Calculated properties

## GaGeV₆ (space group Pm3̄, No. 200)
PBE results
magnetic moment: 0.21 μ_B/atom

## Te₄TiZr, two-dimensional structure, biaxial strain ε_∥ = -1.2%
PET-OMat-S (machine-learned potential) results
lowest ω_opt(Γ) (< 0 if imaginary): 61.68 cm^-1

## BaHfO₆SnSr (space group P4₂/mmc, No. 131)
PBEsol results
Voigt–Reuss–Hill shear modulus: 100.5 GPa
Young's modulus E in the Hill approximation: 250.6 GPa
E − E(F4̄3m ordering): 5.877 meV per atom

## O₇PSc₃ (space group R3m, No. 160)
PBEsol results
E_form: -3.24 eV/atom